Calculations on CuFeSc2O6 (P2/m) with r2SCAN+U yield a mean atomic volume of 11.0 Å^3/atom.